Relaxed structures from a DFT study of N on As's site at the Ga core of the perfect 60° dislocation in GaAs (F-43m)

They can include metastable forms and reference structures, such as a clean host or a free molecule. Learned potentials proposed many of the starting structures, and made any amorphous part.

The defect in the dipole's cell (As287Ga288N, charge +2), relaxed in r2SCAN:
576
Lattice="18.9511 -19.7375 -0.8986 22.6495 19.7375 0.508 0 0 16.0337" pbc="T T T"
As 23.007 -3.704 0.013
Ga 18.337 -2.875 -0.006
Ga 25.307 -2.863 0.026
Ga 23.188 -6.165 0.139
As 16.095 -3.75 0.081
As 30.303 -3.332 0.12
As 20.64 -16.859 0.209
Ga 23.022 -16.019 0.205
As 23.191 -13.55 0.235
Ga 25.556 -12.751 0.25
As 25.613 -10.256 0.229
Ga 20.93 -9.448 0.219
As 20.878 -6.986 0.158
As 27.967 -6.886 0.204
Ga 16.269 -6.193 0.219
Ga 30.292 -5.917 0.247
Ga 16.101 -16.041 0.26
As 16.267 -13.586 0.325
Ga 18.574 -12.742 0.262
As 18.624 -10.284 0.265
Ga 27.958 -9.415 0.267
Ga 14.068 -9.486 0.383
As 14.013 -7.062 0.386
Ga 11.646 -3.014 0.406
As 11.139 -0.641 0.383
As 11.784 -10.297 0.511
Ga 32.833 -2.733 0.498
Ga 9.477 -6.371 0.618
As 7.165 -7.059 0.724
As 9.472 -3.988 0.748
As 40.421 -0.439 0.664
As 33.441 -0.315 0.717
Ga 35.867 0.441 0.681
As 36.435 2.859 0.834
Ga 5.174 -2.855 0.878
Ga 1.192 0.441 1.046
Ga 32.121 3.956 1.008
Ga 34.439 7.033 0.959
As 5.709 -0.438 1.072
Ga 8.134 0.339 1.068
As 8.821 2.751 1.139
As 32.128 6.344 1.061
As 29.888 3.104 1.156
Ga 27.572 7.053 1.234
Ga 29.818 10.269 1.161
Ga 11.358 3.461 1.268
As 11.316 6.014 1.251
As 25.333 6.139 1.339
Ga 13.651 6.937 1.328
As 13.656 9.462 1.274
As 27.527 9.477 1.254
Ga 16.003 10.28 1.349
Ga 25.335 13.585 1.34
Ga 25.486 3.678 1.386
As 18.408 6.154 1.412
Ga 20.716 6.979 1.407
As 20.672 9.441 1.378
Ga 22.979 10.272 1.352
As 23.032 12.731 1.381
As 16.062 12.768 1.353
Ga 18.423 13.557 1.396
As 25.508 16.039 1.422
As 14.45 -0.534 1.55
As 16.257 2.84 1.468
As 23.228 2.854 1.505
Ga 18.562 3.688 1.499
As 18.618 16.022 1.457
Ga 20.992 16.859 1.465
As 21.408 -0.433 1.743
As 28.286 -0.377 1.689
Ga 16.683 0.393 1.674
Ga 23.683 0.425 1.722
As 19.519 -3.708 2.021
Ga 21.8 -2.877 1.988
As 26.615 -3.647 2.06
Ga 14.932 -2.919 2.066
Ga 28.974 -2.762 2.107
Ga 30.264 0.89 2.062
Ga 19.524 -16.024 2.217
Ga 22.038 -12.73 2.238
As 22.094 -10.264 2.227
Ga 24.426 -9.446 2.223
As 17.424 -7.009 2.224
As 24.392 -6.97 2.159
Ga 19.706 -6.166 2.154
Ga 26.718 -6.123 2.186
As 17.185 -16.887 2.253
As 19.706 -13.564 2.26
Ga 15.178 -12.732 2.344
As 29.119 -10.301 2.29
Ga 17.486 -9.458 2.274
As 31.468 -6.85 2.29
As 15.201 -10.296 2.374
Ga 12.874 -6.265 2.406
As 12.747 -3.851 2.393
Ga 10.642 -9.524 2.538
Ga 33.85 -6.113 2.452
As 34.006 -3.632 2.497
As 10.616 -7.125 2.597
Ga 36.439 -2.865 2.564
As 36.944 -0.431 2.673
Ga 39.331 0.416 2.669
Ga 6.078 -6.211 2.751
Ga 8.464 -3.089 2.792
Ga 32.557 0.723 2.795
As 6.163 -3.779 2.858
Ga 35.451 3.785 2.86
As 35.537 6.207 2.945
As 2.269 -0.415 3.045
As 33.162 3.078 2.982
As 9.049 -0.721 3.095
Ga 4.647 0.44 3.074
As 5.201 2.868 3.106
Ga 7.651 3.63 3.136
Ga 30.999 7.109 3.089
As 30.968 9.51 3.146
Ga 28.767 3.902 3.178
As 7.76 6.123 3.16
As 28.72 6.307 3.232
Ga 10.139 6.904 3.233
As 12.671 2.714 3.313
As 24.123 9.433 3.343
Ga 12.484 10.348 3.251
Ga 26.4 10.294 3.275
As 26.43 12.733 3.327
Ga 13.153 0.246 3.434
As 26.608 2.899 3.43
Ga 14.992 3.645 3.428
As 14.879 6.132 3.357
As 21.892 6.153 3.415
Ga 17.209 6.97 3.402
Ga 24.18 6.976 3.351
As 17.18 9.447 3.363
Ga 19.511 10.262 3.381
As 19.573 12.729 3.398
Ga 21.903 13.558 3.394
Ga 24.433 16.888 3.439
As 19.78 2.857 3.526
Ga 22.059 3.697 3.499
As 22.099 16.019 3.46
As 17.92 -0.436 3.72
Ga 20.192 0.411 3.712
Ga 27.064 0.486 3.688
As 24.842 -0.438 3.785
As 23.021 -3.705 4.019
Ga 18.34 -2.873 4.002
Ga 25.333 -2.876 4.022
Ga 23.186 -6.169 4.148
As 16.098 -3.746 4.09
As 20.636 -16.86 4.215
Ga 23.019 -16.022 4.212
As 23.187 -13.555 4.243
As 25.608 -10.268 4.238
Ga 20.931 -9.45 4.229
As 20.877 -6.987 4.168
As 27.96 -6.912 4.212
Ga 16.273 -6.189 4.227
As 30.337 -3.428 4.197
Ga 16.114 -16.039 4.272
As 16.275 -13.584 4.335
Ga 25.553 -12.759 4.259
Ga 18.579 -12.741 4.272
As 18.625 -10.283 4.274
Ga 27.954 -9.43 4.278
Ga 30.302 -5.981 4.279
Ga 14.073 -9.481 4.392
As 14.015 -7.057 4.395
Ga 11.647 -3.012 4.416
As 11.139 -0.639 4.392
As 11.788 -10.29 4.521
Ga 32.874 -2.745 4.5
Ga 9.479 -6.368 4.628
As 7.166 -7.052 4.734
As 40.417 -0.437 4.665
As 33.502 -0.325 4.746
Ga 35.906 0.439 4.699
As 9.473 -3.985 4.757
As 36.453 2.863 4.845
Ga 5.173 -2.856 4.886
Ga 32.139 3.967 5.017
Ga 34.445 7.042 4.969
As 5.706 -0.438 5.081
Ga 8.131 0.338 5.076
Ga 1.188 0.44 5.051
As 8.819 2.751 5.147
As 32.133 6.354 5.073
As 29.904 3.106 5.165
Ga 29.819 10.277 5.173
Ga 11.357 3.463 5.276
As 11.314 6.014 5.259
Ga 13.649 6.938 5.335
Ga 27.569 7.071 5.254
As 13.653 9.462 5.28
As 27.526 9.491 5.269
Ga 25.335 13.583 5.347
Ga 25.459 3.727 5.434
As 18.411 6.153 5.42
As 25.323 6.173 5.366
Ga 20.72 6.977 5.416
As 20.674 9.44 5.386
Ga 16.001 10.276 5.357
Ga 22.983 10.263 5.358
As 23.033 12.726 5.388
As 16.062 12.763 5.36
Ga 18.423 13.556 5.403
As 25.506 16.038 5.43
As 16.261 2.842 5.478
As 23.22 2.855 5.526
Ga 18.569 3.687 5.508
As 18.618 16.022 5.462
Ga 20.992 16.86 5.471
As 14.461 -0.53 5.558
Ga 16.698 0.395 5.682
As 21.384 -0.438 5.767
As 28.274 -0.355 5.808
Ga 23.645 0.42 5.754
As 19.522 -3.709 6.028
Ga 21.806 -2.881 5.994
As 26.61 -3.653 6.073
Ga 14.934 -2.917 6.075
Ga 28.956 -2.763 6.131
Ga 30.275 0.898 6.084
Ga 19.53 -16.023 6.227
Ga 22.039 -12.731 6.248
As 22.094 -10.264 6.236
Ga 24.426 -9.448 6.232
As 17.424 -7.008 6.233
As 24.392 -6.972 6.168
Ga 19.704 -6.166 6.163
Ga 26.72 -6.132 6.193
As 17.195 -16.886 6.265
As 19.708 -13.563 6.271
As 29.118 -10.308 6.303
Ga 17.487 -9.457 6.283
As 31.475 -6.877 6.318
Ga 15.182 -12.73 6.352
As 15.203 -10.295 6.383
Ga 12.876 -6.262 6.415
As 12.749 -3.849 6.402
Ga 10.643 -9.521 6.547
Ga 33.854 -6.123 6.461
As 34.016 -3.64 6.511
As 10.618 -7.123 6.607
Ga 36.45 -2.867 6.575
As 36.971 -0.435 6.691
Ga 39.348 0.416 6.682
Ga 6.078 -6.21 6.763
Ga 8.464 -3.088 6.801
Ga 32.576 0.724 6.793
As 6.162 -3.778 6.868
Ga 35.46 3.787 6.868
As 33.171 3.081 6.99
As 35.541 6.209 6.954
As 9.048 -0.721 7.103
As 2.263 -0.414 7.053
Ga 4.643 0.439 7.082
As 5.198 2.867 7.115
Ga 7.649 3.628 7.145
Ga 30.999 7.113 7.099
Ga 28.771 3.9 7.186
As 7.758 6.119 7.17
As 28.721 6.307 7.243
Ga 10.138 6.901 7.243
As 30.968 9.514 7.157
As 12.67 2.716 7.32
Ga 12.486 10.331 7.268
Ga 26.397 10.301 7.288
As 26.429 12.738 7.338
Ga 13.153 0.247 7.438
Ga 14.991 3.649 7.436
As 14.877 6.137 7.367
As 21.889 6.155 7.429
Ga 17.208 6.97 7.409
Ga 24.174 6.986 7.381
As 17.179 9.448 7.372
As 24.12 9.441 7.361
Ga 19.51 10.263 7.389
As 19.571 12.73 7.407
Ga 21.902 13.559 7.399
Ga 24.431 16.888 7.447
As 19.779 2.856 7.543
As 26.609 2.905 7.455
Ga 22.056 3.699 7.518
As 22.097 16.02 7.468
As 17.923 -0.435 7.74
Ga 20.197 0.413 7.743
As 24.84 -0.437 7.814
Ga 27.056 0.497 7.803
As 23.021 -3.704 8.029
Ga 18.341 -2.873 8.01
Ga 25.334 -2.875 8.04
As 16.099 -3.746 8.097
As 20.637 -16.86 8.228
Ga 23.019 -16.022 8.223
As 25.608 -10.267 8.247
Ga 20.931 -9.449 8.238
As 20.877 -6.987 8.177
As 27.959 -6.909 8.223
Ga 16.273 -6.189 8.237
Ga 23.185 -6.168 8.155
As 30.338 -3.424 8.204
Ga 16.118 -16.039 8.282
As 16.275 -13.584 8.345
As 23.188 -13.554 8.253
Ga 25.554 -12.758 8.268
Ga 18.579 -12.741 8.282
As 18.625 -10.283 8.284
Ga 27.954 -9.428 8.287
Ga 30.3 -5.976 8.29
Ga 14.072 -9.482 8.401
As 14.015 -7.058 8.404
Ga 11.646 -3.012 8.424
As 11.14 -0.638 8.397
As 11.787 -10.292 8.53
Ga 32.876 -2.746 8.507
Ga 9.478 -6.369 8.637
As 7.166 -7.055 8.744
As 40.418 -0.437 8.684
As 33.514 -0.33 8.743
Ga 35.915 0.437 8.706
As 9.473 -3.986 8.766
Ga 5.172 -2.854 8.895
As 36.458 2.862 8.853
Ga 32.135 3.963 9.022
Ga 34.444 7.039 8.977
As 5.706 -0.437 9.089
Ga 8.132 0.339 9.085
Ga 1.19 0.44 9.065
As 32.132 6.35 9.081
As 8.82 2.752 9.155
As 29.9 3.103 9.176
Ga 29.818 10.274 9.184
Ga 11.357 3.463 9.285
As 11.314 6.015 9.27
Ga 27.564 7.069 9.262
As 13.651 9.468 9.302
As 27.525 9.489 9.278
As 18.407 6.154 9.429
As 25.326 6.159 9.388
Ga 13.649 6.941 9.35
Ga 20.715 6.979 9.426
As 20.671 9.442 9.395
Ga 16.001 10.277 9.369
Ga 22.977 10.275 9.368
As 23.031 12.734 9.396
As 16.06 12.765 9.375
Ga 18.422 13.557 9.415
Ga 25.334 13.587 9.357
As 25.506 16.041 9.439
As 16.256 2.841 9.485
As 23.226 2.856 9.545
Ga 18.561 3.688 9.517
Ga 25.477 3.702 9.477
As 18.617 16.022 9.479
Ga 20.992 16.86 9.483
As 14.45 -0.534 9.564
Ga 16.683 0.393 9.688
As 21.418 -0.428 9.799
Ga 23.696 0.431 9.8
As 28.274 -0.347 9.944
As 19.52 -3.707 10.036
Ga 21.802 -2.875 10
As 26.615 -3.638 10.087
Ga 14.931 -2.921 10.082
Ga 28.972 -2.742 10.143
Ga 30.284 0.903 10.107
Ga 19.527 -16.023 10.239
As 22.096 -10.262 10.245
Ga 24.427 -9.443 10.24
As 17.425 -7.009 10.242
As 24.393 -6.966 10.176
Ga 19.706 -6.165 10.173
Ga 26.717 -6.115 10.197
As 17.189 -16.887 10.279
As 19.708 -13.563 10.281
Ga 22.04 -12.729 10.257
As 29.118 -10.298 10.314
Ga 17.486 -9.458 10.292
As 31.46 -6.832 10.349
Ga 15.179 -12.732 10.362
As 15.201 -10.297 10.392
Ga 12.873 -6.267 10.424
As 12.747 -3.853 10.41
Ga 33.851 -6.112 10.475
As 34.004 -3.631 10.529
Ga 10.639 -9.529 10.556
As 10.615 -7.129 10.616
Ga 36.442 -2.864 10.589
As 36.954 -0.432 10.713
Ga 39.338 0.416 10.697
Ga 6.077 -6.209 10.77
Ga 8.463 -3.088 10.809
Ga 32.587 0.716 10.78
As 6.162 -3.777 10.876
Ga 35.459 3.786 10.874
As 33.174 3.07 10.987
As 35.537 6.206 10.962
As 9.048 -0.721 11.112
As 2.268 -0.414 11.064
Ga 4.646 0.44 11.092
As 5.201 2.869 11.124
Ga 30.994 7.098 11.109
Ga 7.651 3.631 11.154
Ga 28.738 3.892 11.195
As 7.76 6.124 11.18
As 28.714 6.299 11.249
As 30.966 9.501 11.167
As 12.669 2.714 11.329
Ga 10.14 6.906 11.254
Ga 26.396 10.301 11.297
Ga 12.48 10.356 11.288
As 26.429 12.738 11.346
Ga 13.151 0.245 11.447
Ga 14.989 3.645 11.445
As 14.878 6.133 11.375
As 21.885 6.155 11.436
Ga 17.208 6.97 11.419
Ga 24.167 6.998 11.381
As 17.18 9.448 11.381
As 24.115 9.449 11.366
Ga 19.51 10.263 11.398
As 19.573 12.73 11.416
Ga 21.902 13.561 11.41
As 26.627 2.806 11.491
As 19.77 2.858 11.548
Ga 22.049 3.698 11.53
As 22.099 16.021 11.479
Ga 24.433 16.889 11.457
As 17.903 -0.442 11.739
Ga 20.168 0.412 11.738
As 24.926 -0.411 11.883
As 23.01 -3.699 12.032
Ga 18.335 -2.877 12.017
Ga 25.309 -2.852 12.039
As 16.093 -3.753 12.106
Ga 27.239 0.37 12.115
As 20.64 -16.858 12.236
Ga 23.022 -16.019 12.231
Ga 20.932 -9.446 12.247
As 20.881 -6.984 12.186
As 27.96 -6.885 12.229
Ga 16.266 -6.198 12.245
Ga 23.19 -6.16 12.164
Ga 16.108 -16.04 12.295
As 23.191 -13.55 12.262
Ga 25.556 -12.751 12.278
Ga 18.577 -12.741 12.291
As 18.626 -10.283 12.293
As 25.612 -10.255 12.256
Ga 27.958 -9.415 12.3
Ga 30.277 -5.912 12.331
As 30.29 -3.291 12.261
As 16.271 -13.586 12.354
Ga 14.059 -9.497 12.409
As 14.008 -7.07 12.412
Ga 11.646 -3.013 12.432
As 11.139 -0.64 12.406
As 11.773 -10.318 12.538
Ga 32.861 -2.716 12.519
Ga 9.477 -6.369 12.645
As 40.42 -0.438 12.692
Ga 35.89 0.443 12.73
As 7.165 -7.055 12.751
As 9.472 -3.987 12.773
As 33.475 -0.31 12.766
Ga 5.173 -2.854 12.904
As 36.443 2.862 12.867
Ga 32.091 3.885 13.02
Ga 34.416 7.007 12.985
As 5.708 -0.437 13.098
Ga 8.133 0.339 13.093
Ga 1.192 0.441 13.073
As 32.103 6.288 13.085
As 8.82 2.751 13.164
As 29.854 2.983 13.15
Ga 29.817 10.274 13.189
Ga 11.357 3.461 13.293
As 11.315 6.014 13.277
Ga 27.564 7.067 13.268
As 13.656 9.463 13.303
As 27.525 9.488 13.285
Ga 25.472 3.731 13.428
As 18.407 6.154 13.438
As 25.317 6.176 13.38
Ga 13.65 6.937 13.355
Ga 20.714 6.98 13.433
As 20.671 9.442 13.404
Ga 16.003 10.279 13.376
Ga 22.977 10.273 13.378
As 23.031 12.733 13.406
As 16.063 12.767 13.382
Ga 18.424 13.557 13.422
Ga 25.334 13.586 13.366
As 25.507 16.04 13.448
As 16.254 2.84 13.493
As 23.226 2.855 13.544
Ga 18.559 3.688 13.525
As 18.618 16.023 13.487
Ga 20.992 16.86 13.492
As 14.449 -0.535 13.574
Ga 16.682 0.392 13.698
As 21.361 -0.441 13.784
Ga 23.619 0.41 13.778
N 28.277 -0.27 13.881
As 19.514 -3.715 14.045
Ga 21.794 -2.881 14.009
As 26.608 -3.546 14.082
Ga 14.931 -2.921 14.091
Ga 28.812 -2.346 14.071
Ga 29.979 0.687 14.054
Ga 19.531 -16.019 14.246
Ga 24.443 -9.416 14.249
As 17.418 -7.017 14.25
As 24.421 -6.925 14.185
Ga 19.699 -6.172 14.18
Ga 26.762 -6.063 14.211
As 17.192 -16.886 14.285
As 19.713 -13.557 14.288
Ga 22.047 -12.718 14.265
As 29.12 -10.3 14.319
As 22.108 -10.247 14.253
Ga 17.477 -9.468 14.299
As 31.473 -6.853 14.333
Ga 15.157 -12.753 14.368
As 15.19 -10.312 14.399
Ga 12.872 -6.268 14.431
As 12.746 -3.854 14.418
Ga 33.854 -6.103 14.478
As 33.998 -3.621 14.535
Ga 10.637 -9.531 14.562
As 10.614 -7.131 14.622
Ga 36.436 -2.865 14.594
As 36.957 -0.434 14.716
Ga 39.34 0.416 14.703
Ga 6.077 -6.21 14.778
Ga 8.464 -3.089 14.818
Ga 32.394 0.645 14.777
As 6.163 -3.778 14.884
Ga 35.396 3.74 14.883
As 33.09 3.002 15.007
As 35.51 6.172 14.969
As 9.049 -0.722 15.12
As 2.268 -0.414 15.072
Ga 4.647 0.44 15.1
As 5.202 2.869 15.132
Ga 30.995 7.094 15.108
Ga 7.652 3.63 15.162
Ga 28.77 3.867 15.175
As 7.761 6.123 15.187
As 28.721 6.278 15.244
As 30.965 9.498 15.169
As 12.669 2.713 15.337
Ga 10.14 6.904 15.26
Ga 12.485 10.343 15.283
Ga 26.397 10.299 15.304
As 26.631 2.823 15.4
As 14.878 6.132 15.383
As 21.886 6.156 15.443
Ga 17.208 6.97 15.427
Ga 24.17 6.991 15.389
As 17.181 9.448 15.389
As 24.118 9.444 15.375
Ga 19.51 10.263 15.407
As 19.573 12.729 15.424
As 26.429 12.736 15.354
Ga 21.903 13.56 15.419
Ga 13.15 0.245 15.457
Ga 27.178 0.365 15.486
Ga 14.989 3.645 15.453
Ga 22.05 3.699 15.523
As 22.099 16.02 15.487
Ga 24.433 16.888 15.465
As 19.772 2.857 15.554
Ga 20.169 0.412 15.75
As 17.904 -0.44 15.751
As 24.892 -0.432 15.773
